First-principles data

crystal & case & theory & remark & result \\
\hline
bare W(110) & reaction Hf(OtBu)4 → C16H35HfO4* + H* (by C-H scission; Hf(OtBu)4 = tetrakis(tert-butoxo)hafnium) at a full inhibitor layer of acetic acid (bound by AcOH → C2H3O2* + ½ H2; 7.4 per nm²), 1.48 nm² cell, gas at 10 Pa & transition-state theory on rev-vdW-DF2//r2SCAN+rVV10 & not checked against measurements; from a constrained structure, not a true saddle; the inhibitors move aside, over an unknown barrier; with estimated vibrations & E$_a$(from adsorbed state, 250 °C) in the Arrhenius rate law 5.36 eV; log10(k/s⁻¹) from the adsorbed state at 250 °C -41.9; log10 of the reaction probability per surface collision at 250 °C -57.8 \\
bare Mo(110) & reaction Mo(NtBu)2(NMe2)2 → Mo(NtBu)2(NMe2)* + NMe2* (Mo(NtBu)2(NMe2)2 = bis(tert-butylimido)bis(dimethylamido)molybdenum) at a full inhibitor layer of 3-hexyne (bound by hexyne → C6H9* + ½ H2; 3.3 per nm²), 1.54 nm² cell, gas at 10 Pa & transition-state theory on rev-vdW-DF2//r2SCAN+rVV10 & not checked against measurements; from a constrained structure, not a true saddle; its electronic state is in doubt; with estimated vibrations & E$_a$(from adsorbed state, 250 °C) in the Arrhenius rate law 3.83 eV; log10(k/s⁻¹) from the adsorbed state at 250 °C -28.5 \\
Si(100)-(2×1), with one OH and one H on each dimer, and every OH on the same side of the row & reaction OH* + BuSH → SBu* + H2O (BuSH = butanethiol), 1.18 nm² cell, gas at 10 Pa & transition-state theory on HSE06-D3(BJ)//r2SCAN+rVV10 & r2SCAN+rVV10 missed its lab check on sticking probabilities & E$_a$(from adsorbed state, 250 °C) in the Arrhenius rate law 1.05 eV; log10(k/s⁻¹) from the adsorbed state at 250 °C 1.8; log k$_b$ (base 10, backward reaction, s⁻¹) at 250 °C 1.8; log10 of the reaction probability per surface collision at 250 °C -10.2 \\
amorphous SiO2 with 4.1 OH per nm² & reaction [C4H9O3P]H* + Hf(OtBu)4 → [C4H9O3P]Hf(OtBu)3* + tBuOH (Hf(OtBu)4 = tetrakis(tert-butoxo)hafnium) at a full inhibitor layer of butylphosphonic acid (bound by BuPO3H2 + OH* → PC4H10O3* + H2O; 3.4 per nm²), 1.45 nm² cell, gas at 10 Pa & transition-state theory on ωB97M-V//r2SCAN+rVV10 & not checked against measurements; crowded by its periodic images; from a constrained structure, not a true saddle; one patch of a glass that a learned potential made; the slab has a lower form; the top may be a constrained point on the way into the layer; with estimated vibrations & E$_a$(from adsorbed state, 250 °C) in the Arrhenius rate law 0.14 eV; log10(k/s⁻¹) from the adsorbed state at 250 °C 7.4 \\
a-Si$_3$N$_4$ with 4.3 NH$_2$/nm² and 4.3 NH/nm² & reaction N-H* + BCl3 → N-BCl2* + HCl, 1.16 nm² supercell, gas pressure 10 Pa & transition-state theory on rev-vdW-DF2//r2SCAN+rVV10 & this method missed its lab check on sticking probabilities; includes a surface proton's move; its edge-sharing tetrahedra may be unusually reactive; one patch of a glass that a learned potential made; the slab has a lower form & E$_a$(from adsorbed state, 250 °C) in the Arrhenius rate law 0.44 eV; log10(k/s⁻¹) from the adsorbed state at 250 °C 7.8 \\
OH-terminated amorphous Al$_2$O$_3$ (7.2 OH nm⁻²) & reaction O-H* + Mo(MeCp)(CO)2(NO) → O-Mo(CO)2(NO)* + MeCpH (Mo(MeCp)(CO)2(NO) = dicarbonyl(methylcyclopentadienyl)(nitrosyl)molybdenum), 1.11 nm² supercell, gas pressure 10 Pa & transition-state theory on optB88-vdW//r2SCAN+rVV10 & r2SCAN+rVV10 missed its lab check on sticking probabilities; a higher saddle may lie on the way; crowded by its periodic images; one patch of a glass that a learned potential made; the slab has a lower form; with estimated vibrations & E$_a$(from adsorbed state, 250 °C) in the Arrhenius rate law 1.11 eV; log10(k/s⁻¹) from the adsorbed state at 250 °C 1.7; log k$_b$ (base 10, backward reaction, s⁻¹) at 250 °C 10.0; log10 of the reaction probability per surface collision at 250 °C -6.7 \\
bare Ru(0001) & reaction SiMe2(C2H4CF3)(NMe2) → C7H15F3NSi* + H* (by C-H scission; SiMe2(C2H4CF3)(NMe2) = (dimethylamino)dimethyl(3,3,3-trifluoropropyl)silane), 1.01 nm² cell, gas at 10 Pa & transition-state theory on optB88-vdW//r2SCAN+rVV10 & r2SCAN+rVV10 missed its lab check on sticking probabilities; crowded by its periodic images & E$_a$(from adsorbed state, 250 °C) in the Arrhenius rate law 0.35 eV; log10(k/s⁻¹) from the adsorbed state at 250 °C 9.0; log k$_b$ (base 10, backward reaction, s⁻¹) at 250 °C 3.7; log10 of the reaction probability per surface collision at 250 °C 0.0 \\
OH-terminated amorphous HfO$_2$ (6.7 OH nm⁻²) & reaction O-H* + HfCl4 → O-HfCl3* + HCl at a full inhibitor layer of aniline (bound by aniline + OH* → C6H6N* + H2O; 4.2 per nm²), 1.19 nm² supercell, gas pressure 10 Pa & transition-state theory on rev-vdW-DF2//r2SCAN+rVV10 & not checked against measurements; one patch of a glass that a learned potential made; with estimated vibrations & E$_a$(from adsorbed state, 250 °C) in the Arrhenius rate law 1.31 eV; log10(k/s⁻¹) from the adsorbed state at 250 °C 0.5; log k$_b$ (base 10, backward reaction, s⁻¹) at 250 °C -1.1; −k$_B$ d ln k$_{des}$/d(1/T) of the gaseous product at 250 °C 0.16 eV; 250 °C desorption rate constant of the gaseous product, as log10(k/s⁻¹) 12.7; log10 of the reaction probability per surface collision at 250 °C -14.0 \\
TiN(111), with a full layer of O in the places of the next N, and H on one O in three, carrying the product of O-H* + RuCp2 → O-Ru(C5H5)* + CpH & reaction Ru(C5H5)* + H2 → RuH* + CpH, 0.93 nm² supercell, gas pressure 10 Pa & transition-state theory on rev-vdW-DF2//r2SCAN+rVV10 & not checked against measurements; a higher saddle may lie on the way; an unconfirmed saddle; its electronic state is in doubt; the saddle covers only an earlier part of the step; with estimated vibrations & E$_a$(from adsorbed state, 250 °C) in the Arrhenius rate law 2.00 eV; log10(k/s⁻¹) from the adsorbed state at 250 °C -7.6; log10 of the reaction probability per surface collision at 250 °C -27.2 \\
bare copper(111) & reaction Ru(chd)(CO)3 → Ru(chd)(CO)2* + CO* (Ru(chd)(CO)3 = tricarbonyl(1,3-cyclohexadiene)ruthenium), 0.88 nm² supercell, gas pressure 10 Pa & transition-state theory on optB88-vdW//r2SCAN+rVV10 & r2SCAN+rVV10 missed its lab check on sticking probabilities; a lower, reacted state exists; with estimated vibrations & E$_a$(from adsorbed state, 250 °C) in the Arrhenius rate law 0.18 eV; log10(k/s⁻¹) from the adsorbed state at 250 °C 11.2; log k$_b$ (base 10, backward reaction, s⁻¹) at 250 °C 3.8; log10 of forward reaction events per site per second at 250 °C, disregarding the reverse reaction 2.8 \\
OH-terminated amorphous Ta$_2$O$_5$ (4.7 OH nm⁻²) & reaction O-[C3H9Si]* + Ru(EtCp)2 → O-Ru(EtCp)* + [C3H9Si]EtCp (Ru(EtCp)2 = bis(ethylcyclopentadienyl)ruthenium) at a full inhibitor layer of (dimethylamino)trimethylsilane (bound by SiMe3(NMe2) + H* → SiC3H9* + C2H7N; 3.9 per nm²), 1.27 nm² supercell, gas pressure 10 Pa & transition-state theory on rev-vdW-DF2//r2SCAN+rVV10 & not checked against measurements; crowded by its periodic images; from a constrained structure, not a true saddle; one patch of a glass that a learned potential made; the slab has a lower form; with estimated vibrations & E$_a$(from adsorbed state, 250 °C) in the Arrhenius rate law 6.59 eV; log10(k/s⁻¹) from the adsorbed state at 250 °C -51.4 \\
amorphous TiO2 with 4.1 OH per nm², carrying the product of O-H* + Ru(EtCp)2 → O-Ru(EtCp)* + EtCpH & reaction Ru(EtCp)* + H2 → RuH(EtCp)* + H* (with that H on an atom that held the fragment), 1.46 nm² cell, gas at 10 Pa & transition-state theory on rev-vdW-DF2//r2SCAN+rVV10 & not checked against measurements; includes a rearrangement of the surface; one patch of a glass that a learned potential made; the adsorbed molecule has a nearly broken bond & E$_a$(from adsorbed state, 250 °C) in the Arrhenius rate law 0.56 eV; log10(k/s⁻¹) from the adsorbed state at 250 °C 7.6; log10 of forward reaction events per site per second at 250 °C, disregarding the reverse reaction -1.5 \\
native copper oxide modeled as Cu$_2$O(100) with 5.6 bridging OH nm⁻² & reaction Ru(tmm)(CO)3 → Ru(tmm)(CO)2* + CO (Ru(tmm)(CO)3 = tricarbonyl(trimethylenemethane)ruthenium) at a full inhibitor layer of 3-hexyne (bound by hexyne + H* → C6H11*; 2.8 per nm²), 1.43 nm² supercell, gas pressure 10 Pa & transition-state theory on rev-vdW-DF2//r2SCAN+rVV10 & not checked against measurements; a higher saddle may lie on the way; an unconfirmed saddle; with estimated vibrations & E$_a$(from adsorbed state, 250 °C) in the Arrhenius rate law 2.81 eV; log10(k/s⁻¹) from the adsorbed state at 250 °C -14.7; log k$_b$ (base 10, backward reaction, s⁻¹) at 250 °C 12.7; log10 of the reaction probability per surface collision at 250 °C -29.3 \\
hydroxylated m-ZrO$_2$($\bar{1}$11) slab carrying 4.5 bridging OH per nm² & reaction Ru(tmm)(CO)3 → Ru(tmm)(CO)2* + CO (Ru(tmm)(CO)3 = tricarbonyl(trimethylenemethane)ruthenium) at a full inhibitor layer of acetylacetone (enol) (bound by Hacac + OH* → C5H7O2* + H2O; 3.0 per nm²), less one molecule per cell,, 1.33 nm² supercell, gas pressure 10 Pa & transition-state theory on rev-vdW-DF2//r2SCAN+rVV10 & not checked against measurements; a spectator ligand has slipped on or left its metal; the reference layer relaxed to a lower form; with estimated vibrations & E$_a$(from adsorbed state, 250 °C) in the Arrhenius rate law 2.09 eV; log10(k/s⁻¹) from the adsorbed state at 250 °C -7.2; log k$_b$ (base 10, backward reaction, s⁻¹) at 250 °C 10.4; log10 of the reaction probability per surface collision at 250 °C -21.1 \\